Computed values

With r2SCAN+rVV10, we obtain for the reaction SiH4(g) + H* → SiH3* + H2(g) (exchange with a surface group; the molecule's Si atom gives one of its own H atoms to the leaving group, and takes the surface's) at a surface Si atom at a step's edge on H-terminated Si(001)-(2×1) with nonrebonded SB steps (4.73 nm² cell) a zero-point correction to the activation barrier (from the adsorbed state) of -0.12 eV, a zero-point correction to the transition-state energy (relative to the separated reactants) of -0.09 eV, a zero-point correction to the adsorption energy before reaction of 0.03 eV and a zero-point correction to the reaction energy (from the separated reactants to the separated products) of -0.09 eV.